First-principles data

crystal & case & functional & remark & C_Q(¹⁷O) [MHz] \\
\hline
amorphous In-Ga-Zn oxide (In:Ga:Zn = 3:1:2) & O atom (bonded to 1 In and 2 Ga at 1.84 to 2.12 Å), defect-free, quenched sample 6 & HSE06 on r2SCAN geometries & such values missed their lab check; a learned potential made the glass & 5.39 \\
reduced-density amorphous InGaZnO$_{4}$ (ρ = 4.75 g cm⁻³) & O atom (bonded to 3 In; 3.04 Å from the defect) at interstitial H (charge -1; as a hydroxyl; nearest metals Zn at 2.6 Å, In at 2.8 Å, In at 2.8 Å, Zn at 2.9 Å and Zn at 3.1 Å) & LAK on r2SCAN geometries & such values missed their lab check; a learned potential made the glass; it may ionize in a larger cell; metals trap two of the electrons, and in HSE06 such forms are almost never as stable as charge +1 & 5.19 \\
amorphous In-Ga-Zn oxide (In:Ga:Zn = 2:2:1) & O atom (bonded to 1 In and 2 Ga at 1.83 to 2.27 Å), defect-free, quenched sample 8 & LAK on r2SCAN geometries & such values missed their lab check; a learned potential made the glass & 4.32 \\
non-crystalline In–Ga–Zn oxide with [In]:[Ga]:[Zn] = 2:1:1 & O atom (bonded to 3 In and 1 Zn at 2.00 to 2.26 Å), defect-free quenched configuration #3 & r2SCAN with semicore states & such values missed their lab check; a learned potential made the glass & 3.18 \\
non-crystalline In$_{2}$O$_{3}$ & O atom (bonded to 3 In; 3.21 Å from the defect) at an O vacancy (charge +2; the missing O was bonded to 4 In; nearest metals In at 2.1 Å, In at 2.2 Å, In at 2.9 Å, In at 3.0 Å and In at 3.9 Å) & HSE06 on r2SCAN geometries & such values missed their lab check; a learned potential made the glass & 5.87 \\